When Mn4GaC2As in P-6m2 (at 1.5 GPa) is calculated with SCAN, the net moment is 1.1 μB/atom.

When La4GaSnGe4 in P4/m is calculated with PET-OMat-S (machine-learned potential), the volume is 26 Å³/atom.

When B₂In₃P₅ in R3̄m is calculated with PBEsol, the energy of formation is 0.3 eV/atom.

When Co₂Ta in Fd3̄m (ferromagnetic) is calculated with WC, the net moment is 0.2 μB/atom.

We ran HSE06 on CaIn2Te4 in I422 (-4.5% biaxial strain in the (001) plane, other dimensions held) and found that its mean distance to the nearest neighbour is 2.870 Å, its shortest distance from In to its first shell of neighbours is 2.790 Å and its longest distance from In to its first shell of neighbours is 2.790 Å.

When GaMn₃ in P6₃/mmc is calculated with PBEsol+SOC (remark: not the ground state), the density of states within about 0.2 eV of the Fermi level is 1.510 states/eV per atom, the largest spin moment on one atom is 1.040 μB and the largest orbital moment on one atom, in size is 0.001 μB. When GaMn3 (D0_22, I4/mmm) is measured, the ordered moment is 3.29 μB (for Mn, 2b site, total magnitude, tilted 21 deg from c-axis, neutron diffraction).

When NV₈ in P4₂/mnm is calculated with PBEsol, the bulk modulus is 218 GPa.

When CdCuLaPd in R3m is calculated with HSE06, the lowest optical phonon at the zone centre (negative if imaginary) is 67.20 cm⁻¹.

When FeNi₃Pd₃Pt in Pmm2 is calculated with vdW-DF-cx, the net moment is 0.8 μB/atom.

When Fe₆GeMn in P6̄m2 (+3.6% uniaxial deformation along [112̄0], cell otherwise fixed) is calculated with PBEsol+DMFT, the largest lasting moment of a d shell in the paramagnet is 3.403 μB and the largest instantaneous moment of a d shell is 3.602 μB.

When BaCaO₆Zr₂ in P4/mmm (lattice fixed to that of BaCaTi₂O₆) is calculated with GW (G0W0@HSE06), the theoretical band gap is 5.7 eV.

When C6N6O3 in P21/c (at 2 GPa) is calculated with rVV10, the lowest optical phonon at the zone centre (negative if imaginary) is 27.90 cm⁻¹.